Simulation summary

When monoclinic In3Ga3SeTe5 [Cm] is calculated with r2SCAN+D4, the volume is 32.4 Å³ per atom.

We ran r2SCAN meta-GGA on monoclinic SrCaCo4GaB3 [C2] and found that its density of states within about 0.4 eV of the Fermi level is 0.309 states/eV per atom.

We ran HSE06 hybrid DFT on monoclinic Pb6S5Te [P2/m] and found that its volume is 27.8 Å³ per atom.

When the O_i[0] defect in monoclinic MgIrO4 [P21/c] (calculated in a cell of 24 atoms) is calculated with r2SCAN meta-GGA, the largest shift of a host atom is 0.278 Å.